Computed values

Si(100)(2×1) with Cl–Si–Si–Cl dimers after replacement of Cl by F to a coverage of 3.4 × 10¹⁴ atoms/cm², recoil ejection of SiF from the surface, 8.091 eV center-of-mass recoil of SiF along the outward normal, with its Si atom 1.93 Å below the highest atom and 3 Si-Si bonds to the substrate, cell area 1.18 nm², T = 0 K, one trajectory by r2SCAN molecular dynamics => F_restoring on SiF at t = 112.05 fs 0.57 eV/Å, F_restoring on SiF at t = 141.48 fs 0.36 eV/Å